Simulation summary

Crystal; Symmetry; Theory; Debye-averaged speed of sound [km s⁻¹]; Maximum speed of sound in any direction [km s⁻¹]; Minimum acoustic velocity v_min over all propagation directions [km s⁻¹]; Acoustic impedance Z (polycrystal) [MRayl]; κ_min (Cahill, 300 K) [W m-1 K-1]
BaZnAs2; Imm2; r²SCAN; 2.54; 4.51; 1.96; 22.9; 0.53